Formula	Symmetry	System	Theory	Work function [eV]
Ta₃Nb intermetallic	Cmmm, orthorhombic	(010)-oriented surface, 4.7 Å film	GGA-PBE	4.53